Calculated properties

Ca3Sc2O7 in I4/mmm / PBEsol (remark: doubtful: the average over energy may be far from the value at the Fermi level itself, and can even change the other way) / average DOS within approximately ±0.4 eV of the Fermi level: 0.831 states/eV per atom
Ga2Sn4BiAs in C2 / PBEsol / volume: 31 Å³ per atom
TiNiAl in P63/mmc / r2SCAN / computed bandgap: 0.0 eV
Ba2Ag4Sn3Bi in P-4m2 / r2SCAN / average DOS within approximately ±0.2 eV of the Fermi level: 0.434 states/eV per atom
Zr8Ru3Pd in P4/mmm, on the lattice of Ti8Ru3Pd / r2SCAN / average DOS within approximately ±0.4 eV of the Fermi level: 0.610 states/eV per atom / G_VRH: 105.2 GPa / VRH Young's modulus: 283.0 GPa / elastic constant C11: 479.1 GPa / elastic constant C12: 234.5 GPa / elastic constant C13: 242.7 GPa
Pb2CdSnS4 in P4mm / PBEsol / formation enthalpy: -0.5 eV per atom
BaV3O8 in C2/m, +2% biaxial strain in the (001) plane / r2SCAN / magnetic moment per atom: 0.1 μB/atom
SrCa3Ir2Ag2N2 in Pmna / LDA / average DOS within approximately ±0.4 eV of the Fermi level: 0.382 states/eV per atom